First-principles data

When Ge2Sb2S5 (space group Cm) is calculated with LAK, the calculated electronic band gap is 0.3 eV.